With LAK on r2SCAN geometries, we obtain for a Zn atom (bonded to 4 O; 3.66 Å from the defect) at interstitial H (charge -1; as a hydroxyl; nearest metals Zn at 2.2 Å, Zn at 2.7 Å, In at 2.7 Å, Zn at 2.7 Å and Zn at 2.8 Å) in amorphous InGaZnO_x (In/Ga/Zn molar ratio 1/1/4) (remark: such values missed their lab check; a learned potential made the glass; it may ionize in a larger cell; metals trap two of the electrons, and in HSE06 such forms are almost never as stable as charge +1) a ⁶⁷Zn quadrupolar coupling constant C_Q of -25.4 MHz.
With r2SCAN ΔSCF, we obtain for the Cu interstitial (Cu_i) in cubic gallium monoarsenide (charge +1, atom: As with 1 Cu at 2.50 Å and 4 Ga at 2.50 Å, 2.5 Å from the defect) (remark: such values missed their lab check; one k-point can split like atoms by about 0.3 eV) an As 3d BE shift vs. pristine crystal of 0.32 eV, an As 3d BE shift due to initial-state effects, relative to the perfect lattice of 0.38 eV and a screening contribution to the As 3d binding-energy shift with respect to the pristine crystal of -0.06 eV.
With DLPNO-CCSD(T)/CBS//B3LYP-D4 plus ωB97M-V/SMD solvation, we obtain for the solution-phase reaction HF + SiF2(GeH3)2 → SiF3(GeH3) + GeH4 (solvent: water) (1 mol dm⁻³ in pure water, undissociated forms, no explicit solvent) (remark: checked against only a few measurements; the continuum hydrates HF too weakly) a reaction Gibbs energy Δ_rG at 25 °C of -137.9 kJ mol⁻¹.
With r2SCAN ΔSCF on r2SCAN+rVV10 geometries, we obtain for an O atom (bonded to 2 C) of gaseous 1-methoxy-2-methyl-2-propanol (Hmmp) (isolated molecular species) an O 1s BE (vs. E_vac, one-point calibration to experiment) of 538.57 eV, an O 1s CLS relative to O coordinated to 2 H in an isolated H2O molecule of -1.33 eV, an initial-state part of BE(O 1s) − BE(1s of O bonded to 2 H in H2O gas) of 0.30 eV and a screening contribution to the O 1s binding energy shift with respect to O bound to 2 H atoms in gaseous H2O of -1.63 eV.
Calculations on CH2N(ads) → CH2(ads) + N(ads) on IrAl(110) with mixed Al/Ir termination with harmonic transition-state theory on optB88-vdW//rev-vdW-DF2 (remark: the same calculation in rev-vdW-DF2 missed its lab check on barriers) yield a log10 k_fwd (s⁻¹) at 200 °C of -7.2, a log10 k_fwd (s⁻¹) at 300 °C of -3.6, a log10 k_fwd (s⁻¹) at 400 °C of -1.1 and a log10 of the backward rate constant in site⁻¹ s⁻¹ at 300 °C and unit coverages of 2.4.
Calculations on the gas-phase reaction GaH2(OSiMe3) → GaH2 + OSiMe3 with PBE0-D3(BJ) (remark: not checked against measurements) yield a BDE at 298 K of 445.1 kJ mol⁻¹ and a reaction entropy at 298 K and 1 bar of 162 J/(mol K).
Calculations on the ligand transfer O* + MoF6 → O-MoF5* + F*, which hands F to a top Hf atom (originally bonded to 6 O) on clean m-HfO2(-111) (1.31 nm^2 surface supercell) with r2SCAN+rVV10 yield a q_Bader(Hf, reacting atom) at the TS of 2.76 e, a q_Bader(O, reacting atom) at the TS of -1.00 e, a q_Bader(Mo, reacting atom) at the TS of 3.11 e and a q_Bader(F, reacting atom) at the TS of -0.73 e.
Calculations on the reaction MoOCl4 → MoOCl3* + Cl* at a full inhibitor layer of aniline (bound by aniline → C6H6N* + ½ H2; 4.5 per nm²) on bare (100) face of TiN (supercell area 1.78 nm², p_gas = 10 Pa) with transition-state theory on r2SCAN+rVV10 (remark: not checked against measurements; an unconfirmed saddle; its electronic state is in doubt; other bonds change too; the adsorbed precursor is ionized, so this holds only at about one per cell; the product can fall back, so it assumes a further step that takes 1 s; the top may be a constrained point on the way into the layer; with estimated vibrations) yield a log10 of the net rate per site in s⁻¹ at 250 °C, ignoring competing reactions of -5.2, a log10 of the net rate per site in s⁻¹ at 400 °C, ignoring competing reactions of -7.0 and a log10 of the net rate per site in s⁻¹ at 550 °C, ignoring competing reactions of -8.3.
Calculations on perovskite SrZrO3 with 2 Sr replaced by Ba in a supercell of 8 formula units (one special quasirandom structure relaxed to zero stress, space group P21/m, pseudocubic a ≤ b ≤ c) with PBEsol (remark: the same calculation in r2SCAN+rVV10 missed its lab check) yield a soft-mode frequency along the a axis of 113 1/cm, a frequency of the soft mode polarized along b of 123 1/cm, a soft phonon frequency for polarization along c of 123 1/cm, a Δε_soft/ε_ion along a of 0.23, a soft-mode dielectric strength normalised to the sum over all polar phonons (E ∥ b) of 0.21 and a c-axis soft-mode contribution normalized to the c-axis ionic dielectric constant of 0.10.
With ωB97M-V/SMD//B3LYP-D4, we obtain for the aqueous-phase scission of the Si-O linkage by H2PO4⁻ in the Si(OSiH3)2(CH3)-OSiH3 cluster representing an organosilicate low-κ dielectric (3 extra explicit H2O, [etchant] = 1 M, associative pathway) (remark: this method missed its lab check) a gas-phase ΔE_el part of the activation Gibbs energy at 25 °C of -128.7 kJ mol⁻¹, a continuum solvation contribution to the Gibbs energy of activation at 25 °C of 138.9 kJ mol⁻¹, a ZPE correction to the activation free energy at 25 °C of 3.1 kJ mol⁻¹, a thermal enthalpy contribution to ΔG‡ at 25 °C of -3.7 kJ mol⁻¹ and an entropic barrier −TΔS‡ at 25 °C of 66.6 kJ mol⁻¹.
Calculations on the gas-phase reaction SiH2Cl2 → SiHCl + HCl with rev-vdW-DF2//PBE0-D3(BJ) (remark: the same calculation in ωB97M-V missed its lab check on main-group barriers; the saddle lies below the separated products) yield an activation enthalpy ΔH‡ at 298 K, one step of 252.3 kJ mol⁻¹.
Calculations on the reaction SiI3CH3* → CH3* + SiI3* on Si-terminated tetragonal WSi2(112) with harmonic transition-state theory on rev-vdW-DF2 (remark: this method missed its lab check on barriers; only an estimate, as no saddle converged) yield a log10 k_fwd (s⁻¹) at 200 °C of -0.1, a log10 k_fwd (s⁻¹) at 300 °C of 2.4, a log10 k_fwd (s⁻¹) at 400 °C of 4.1, a log10 of the backward rate constant in site⁻¹ s⁻¹ at 300 °C and unit coverages of -9.4 and a log10 of the reaction probability per gas-surface collision at 300 °C of -8.6.